We ran r2SCAN on ThAuIn [F-43m] and found that its Bader charge of Au is -1.71 e.